Calculated properties

formula & space group & functional & average bond length from Ta to its 5 closest atoms [Å] \\
\hline
Nb$_5$Ta$_7$Li$_4$O$_{32}$ & P1 & DFT (r2SCAN) & 1.962 \\